γ-LiFeO2 was studied in r2SCAN+U, where its density equals 4.40 g/cm³ and its energy above competing phases equals -60 meV/atom. Measurements on LiFeO2 (cubic, Fm-3m) find a density of 4.368 g/cm³ (single crystal).
Within r2SCAN+U, Mn2O3(OH) (P21) is found to have a density of 4.74 g/cm³, an energy above competing phases of 43 meV/atom and a states at Fermi level of 0.14 per eV per atom.